Simulation summary

With HSE06-D3(BJ)//r²SCAN+rVV10, we obtain for the reaction N-H* + Hf(NEtMe)4 → N-Hf(NEtMe)3* + HNEtMe (Hf(NEtMe)4 = tetrakis(ethylmethylamido)hafnium) at a full inhibitor layer of butanal (bound by butanal → C4H8O*; 0.9 per nm²) on amorphous Si3N4, surface groups: 4.3 NH2/nm² + 4.3 NH/nm² (supercell area of 1.16 nm²) (remark: not checked against measurements; its edge-sharing tetrahedra may be unusually reactive; one patch of a glass that a learned potential made; the slab has a lower form) an E_TS − E(separated reactants) of -0.78 eV, a change in transition-state energy due to the inhibitor (inhibited − uninhibited, most favorable site on each) of 0.12 eV, an adsorbed-product state energy with respect to the isolated reactants of -1.41 eV and a reaction energy to the fully separated products, referenced to the separated reactants of -1.02 eV. With r²SCAN-D4//ωB97X-D3(BJ), we obtain for the gas-phase dissociative electron attachment e⁻ + MoO2 → MoO + O⁻ (remark: not checked against measurements) a thermochemical threshold at 0 K of 5.06 eV. With rev-vdW-DF2, we obtain for CH3CH2C surface species on an Al3Ta(110) slab with aluminum termination a shortest interfacial C–Al bond, adsorbate C to surface Al of 1.97 Å, a shortest interfacial C–Ta bond, adsorbate C to surface Ta of 2.23 Å, a longest C-C bond length in the adsorbate of 1.53 Å and a longest carbon-hydrogen bond length in the adsorbate of 1.11 Å. With r²SCAN on r²SCAN+rVV10 geometries, we obtain for a C atom (in CO2; bonded to 2 O, and to O of the surface) of reacted CO2 (turned into CHO3 (with OH from the slab, on Hf)) on HfO2 (amorphous, 6.7 surface OH per nm²) (surface coverage 0.84 nm⁻²) (remark: one small patch, and a learned potential made the glass; other products may be lower) a Q_Bader of C (ground state) of 2.33 e. With rev-vdW-DF2, we obtain for substitutional S at a site 3.7 Å below the Rh(100) surface a vertical position of S above the clean surface's outermost atoms of -3.64 Å, a displacement Δr of S from its nominal lattice site of 0.53 Å, a S–Rh nearest-neighbour distance of 2.34 Å, an atoms-in-molecules (AIM) charge of sulfur of -0.27 e and a maximum host-atom displacement of 0.07 Å. With LDA, we obtain for polar orthorhombic (Pca21) Hf0.5Zr0.5O2 with In on 6.25% of the cation sites and Ta on 6.25% of the cation sites (no applied stress, random alloy modelled by one Hf14Zr14In2Ta2O64 SQS, single-domain, axis convention: 1 the longest axis, 3 parallel to P on the fluorite-referenced branch) (remark: not checked against measurements) a d33 of -2.9 pm/V, a d31 of -2.0 pm/V, a d32 of -1.9 pm/V, a d15 of -2.1 pm/V, a d24 of 8.1 pm/V and a film piezoelectric modulus d33,f under substrate clamping, along c of -4.27 pm/V. With r²SCAN+rVV10, we obtain for the reaction O-H* + ZrCl4 → O-ZrCl3* + HCl (first ligand exchange) on 2×1-reconstructed silicon (100) surface with each dimer capped by one OH and one H, every OH at the same end along the row (simulation cell of area 1.18 nm²) a final length of the Zr-O bond formed in the reaction of 1.93 Å. With transition-state theory on rev-vdW-DF2//r²SCAN+rVV10, we obtain for the reaction [C6H4N3]* + MoO2Cl2 → Cl* + [C6H4N3]MoO2Cl at a full inhibitor layer of benzotriazole (bound by benzotriazole + OH* → C6H4N3* + H2O; 2.1 per nm²), less one molecule per cell, on a-SiO2 with an OH site density of 4.1 sites/nm² (A = 1.45 nm², P = 10 Pa) (remark: not checked against measurements; an unconfirmed saddle; one patch of a glass that a learned potential made; the reference layer relaxed to a lower form; the slab has a lower form; with estimated vibrations) a log10 of the forward rate constant from the adsorbed state (s⁻¹) at 400 °C of 2.0.